First-principles data

the CsMo2O8V(10-10) surface (space group P-3m1) (4.9 Å thin film) was studied in HISS, where its calculated band gap equals 2.82 eV. AgAl (space group P3m1) was studied in r2SCAN meta-GGA, where its density of states within about 0.4 eV of the Fermi level equals 0.273 states/eV per atom. Within r2SCAN meta-GGA, O4TaV (space group P21/c) is found to have a largest spin moment on one atom of 1.639 μB. A (100) slab of Au2BiPd2 (around 14 Å in thickness, indices relative to the ordered structure's axes) was studied in optPBE-vdW, where its density of states within about 0.2 eV of the Fermi level equals 0.504 states/eV per atom. Within N12, a neutral In antisite on the Sn site in Ba5In2Sn (space group Fmmm) (calculated in a cell of 32 atoms) is found to have a density of states within about 0.4 eV of the Fermi level of 1.179 states/eV per atom. Within HSE06 hybrid DFT, Fe2HfO6Pb (space group Amm2) (remark: not the ground state) is found to have a calculated widest gap near the Fermi level of 2.320 eV, a calculated gap between filled and empty levels of 2.320 eV and a largest spin moment on one atom of 3.960 μB. A Ta atom occupying a vanadium lattice site in O7Sr2V2 (space group C2/m) (sublattice concentration 1/6) was studied in HSE06 hybrid DFT, where its lattice constant a equals 7.567 Å, its lattice constant b equals 9.814 Å, its lattice constant c equals 5.089 Å, its mean distance from the doped site to its 4 nearest neighbours equals 1.844 Å and its change in volume per atom equals 1.911 %. Within DFT (PBEsol), Hf substituting for La in LaPdZn (space group P31m) (1 in 9) is found to have a density of states within about 0.4 eV of the Fermi level of 0.670 states/eV per atom. Within DFT (PBEsol), the AlCo2Ti(100) surface (space group Imm2) (9.2 Å thin film) (remark: doubtful: a missing or small moment may come from starting with too little spin, or none) is found to have a surface energy of 2.67 J/m2. the GdO4Sr2(100) surface (space group Pbam) (6.1 Å thin film) was studied in HSE06 hybrid DFT (remark: doubtful: it includes the strain energy of another functional's geometry), where its surface energy equals 1.27 J/m2. CGa3NP2Si (space group Pm) was studied in PET-OMat-S (machine-learned potential), where its bulk modulus equals 114 GPa. Within r2SCAN meta-GGA, the CuLuSi(11-20) surface (space group P63/mmc) (4.1 Å thin film) is found to have an electron affinity of 3.77 eV. Within PBEsol+DMFT, the Mn3Pd7(100) surface (space group C2/m) (6.8 Å thin film) (remark: not the ground state) is found to have a largest lasting moment of a d shell in the paramagnet of 4.264 μB and a largest instantaneous moment of a d shell of 4.324 μB. Within DFT (PBEsol), the FeNiPt(001) surface (space group C2) (10.6 Å thin film) is found to have a surface energy of 2.10 J/m2. the Ir5Mo(010) surface (space group C2/m) (3.8 Å thin film) was studied in HSE12+SOC, where its density of states within about 0.2 eV of the Fermi level equals 0.856 states/eV per atom. A neutral Sc-on-Ga antisite in Sc3Co2Ga (space group P4/mmm) (24-atom cell, from the pure elements) was studied in DFT (PBEsol), where its defect formation energy equals 1.99 eV. The (100) surface of Au2CuSn3 (space group C2/m) (19.5 Å film) was studied in DFT (PBEsol), where its work function equals 4.63 eV. Ag4CuLa8Mg2Zn (space group P2/m) was studied in r2SCAN+D4 (remark: doubtful: it includes the strain energy of another functional's geometry), where its energy of mixing from MgLa4Ag2Zn and MgLa4Ag2Cu in the R-3m structure equals -2.121 meV/atom. Within HISS, Pt5SSe4Te5 (space group P3m1) is found to have a density of states within about 0.4 eV of the Fermi level of 0.261 states/eV per atom. Within SevenNet-0 (machine-learned potential), LiNaS4Ta2 (space group P-3m1) is found to have a shear modulus (Hill average) of 36.66 GPa, a Young's modulus (Hill average) of 95.19 GPa, an elastic constant C11 of 139.4 GPa, an elastic constant C12 of 64.07 GPa, an elastic constant C13 of 42.15 GPa and an elastic constant C33 of 134.5 GPa. Within optB88-vdW, a (100) film of Fe10Si (about 10 Å thick, with Ru for the outermost Fe) is found to have a density of states within about 0.2 eV of the Fermi level of 1.042 states/eV per atom, a spin polarisation near the Fermi level of -4.18 % and a largest spin moment on one atom of 2.745 μB. Sb4Te7Y (space group P-3m1) was studied in HSE06+D3(BJ), where its density of states within about 0.4 eV of the Fermi level equals 0.369 states/eV per atom. Within N12, the ClCsHORb(010) surface (space group Cm) (6.5 Å thin film) is found to have an ionization energy of 4.17 eV. A neutral vacant O site (next to 1 Mg and 2 Si) in a sheet of MgO6Si2Sn (supercell size: 30 atoms, reference: pure elements) was studied in SCAN+rVV10 (remark: doubtful: it includes the strain energy of another functional's geometry), where its defect formation energy equals 6.60 eV. Within rVV10, a Na atom occupying a Ta lattice site (site 1 of 2) in 6R-Se2Ta (sublattice concentration 1/8) (remark: doubtful: the cells may differ in a second way, such as a distortion that only some of them made, so their differences needn't come from the stated change) is found to have a density of states within about 0.4 eV of the Fermi level of 0.543 states/eV per atom. Within HSE03, a P atom occupying a N lattice site (next to 3 Hf and 3 Sc) in Hf3N8Sc5 (space group R-3m) (sublattice concentration 1/16) is found to have a density of states within about 0.4 eV of the Fermi level of 0.172 states/eV per atom. A Br atom occupying a Te lattice site in AuCu2GeTe4 (space group I-42m) (sublattice concentration 1/16) was studied in HSE06 hybrid DFT, where its density of states within about 0.4 eV of the Fermi level equals 0.328 states/eV per atom. Within MACE-MPA-0 (machine-learned potential), CoCu5Pd3 (space group Imm2) is found to have a transverse speed of sound in a polycrystal of 2.256 km/s and an elastic Debye temperature of 319.1 K. Within vdW-DF3-opt1, the Ge2Nb2Ni(100) surface (space group C2/m) (8.6 Å thin film) is found to have a density of states within about 0.2 eV of the Fermi level of 0.620 states/eV per atom. Within r2SCAN+D3(BJ), Sb3Se2 (space group R-3m) is found to have a lattice constant a of 4.072 Å and a lattice constant c of 28.92 Å. Within r2SCAN meta-GGA, a neutral Sn antisite on the Te site (next to 1 Sn and 2 Zr) in SnTe4Zr (space group Imma) (supercell size: 24 atoms, reference: pure elements) is found to have a defect formation energy of 0.80 eV. B substituting for Zn in ilmenite-type ZnSiO3 (space group R-3) (1 in 8) was studied in HSE06 hybrid DFT (remark: doubtful: it includes the strain energy of another functional's geometry), where its substitution energy equals 2.57 eV.